When a Zn2La3(001) slab (I4/mmm) is calculated with RPBE, the RPBE-calculated carbon adsorption energy ΔE_C* is 1.88 eV.